Computed values

Crystal; Symmetry; System; Theory; Heat of solution of arsenic on the carbon sublattice [eV]; ΔH_sol(As on C site) at saturation [eV]; Relaxation volume of As on the C site [Å³]
Ti2NbC2; C2/c; dilute As solute; DFT (r2SCAN); 0.70; 3.10; 13.2
α-AlTi3C2; -; dilute As impurity; DFT (r2SCAN); 0.68; 2.70; 13.8
NbTi2C3; Pnma, No. 62; dilute As impurity; DFT (r2SCAN); 1.63; 2.58; 12.6
V2TaC; Cmcm, No. 63; dilute As impurity; DFT (r2SCAN); -0.46; 1.43; 12.4
δ-WC; -; dilute As impurity; DFT (r2SCAN); 2.99; 3.15; 11.6
Al3Zr2C4; P63/mmc, No. 194; dilute As impurity; DFT (r2SCAN); 0.56; 1.67; 14.7
AlZr4C3; P63/mmc, No. 194; dilute As impurity; DFT (r2SCAN); -0.20; 2.08; 12.7